compound, case, functional, remark, distance from the projectile to the nearest atom at 32.6 fs [Å], distance from the projectile to the nearest atom at 39.9 fs [Å], distance from the projectile to the nearest atom at 87.9 fs [Å], distance from the projectile to the nearest atom at 227.4 fs [Å], distance from the projectile to the nearest atom at 336.9 fs [Å], distance from the projectile to the nearest atom at 498.9 fs [Å]
"Si(111) surface terminated by one H per top-layer Si, after replacement of 5.2 per nm² of the H by F", "one impact of a neutral 25 eV Ar atom, incident along the normal, on a line that passes 1.28 Å from F 1.6 Å above the top and 1.25 Å from Si 0.1 Å below the top, slab at 0 K, depths below the host's highest atom, negative above it", r2SCAN molecular dynamics, "one trajectory, not a mean", 2.38, 2.36, 2.49, 2.42, 2.52, 2.47